DFT results

When a surface Cl atom (bonded to Al of the adsorbate; 2.5 Å above the adsorbate-free surface's top heavy atom) beside reacted AlMeCl2 (split into AlCl3 (with Cl from the slab, with no bond to the surface) and CH3 (on Si)) on Si(100)-(2×1), with one Cl on each dimer atom (coverage 0.85 per nm²) is calculated with r2SCAN+rVV10 (remark: other products may be lower), the Cl(surface)-Al(adsorbate) bond distance is 2.08 Å.
We ran r2SCAN+rVV10 on a Cl atom (bonded to Al; accepting an H bond from O; one of 2 alike) of intact adsorbed AlCl3 on α-quartz SiO2(10-10) with 7.6 vicinal silanols per nm² (coverage 0.76 per nm²) and found that its r(Cl-Al) is 2.13 Å, its accepted H-bond length (H···acceptor, O donor) is 2.23 Å and its Δz above the uppermost heavy atom of the adsorbate-free surface is 2.4 Å.